Simulation summary

formula & symmetry & system & functional & work function [eV] \\
\hline
orthorhombic Hf$_{2}$TaC$_{3}$(130) surface & Immm & - & r²SCAN & 3.48 \\
orthorhombic WMo$_{2}$Ni$_{3}$Pd$_{3}$(010) surface & Ama2 & treated as non-magnetic & r²SCAN & 4.95 \\
cubic Mg$_{3}$Cu$_{2}$(100) surface & P4$_{1}$32 & - & DFT-LDA & 3.86 \\
monoclinic Nb$_{6}$O(20$\bar{1}$) surface & C2/m & - & r²SCAN & 3.80 \\